DFT results

ordered Sn₀.₁₂₅Si₀.₃₇₅Ge₀.₅ (#6) was studied in DFT-PBEsol (remark: doubtful: it includes the strain energy of another functional's geometry), where its total energy with respect to the Cm configuration with 42% unlike-atom pairs equals -5.581 meV per atom.
PbCaTi₂O₆ (#123) (at 3 GPa) was studied in PET-OMat-S (machine-learned potential), where its cell volume per atom equals 11.9 Å³/atom.
MgSn₅O₆ (#99) (biaxially strained by -0.75% in the (001) plane) was studied in r²SCAN+rVV10 (remark: doubtful), where its hole effective mass mh* harmonically averaged over directions equals 1.182 m_0.
Within SevenNet-l3i5 (machine-learned potential), RbCsGeF₆ (#156) is found to have an elastic stiffness constant C44 of 6.13 GPa, a Voigt-Reuss-Hill Poisson ratio ν_VRH of 0.258, an isotropic aggregate VP of 2.412 km s⁻¹, a vt (polycrystal) of 1.377 km s⁻¹ and a θD from elastic constants of 171.1 K.